[PET-OMat-S (machine-learned potential)] GaAl2AsSb2 [Pm]: formation energy = -0.22 eV atom⁻¹
[SevenNet-l3i5 (machine-learned potential)] HfMoTe4 [Pm, no. 6] (remark: doubtful: it includes the strain energy of another functional's geometry): formation energy = -0.50 eV atom⁻¹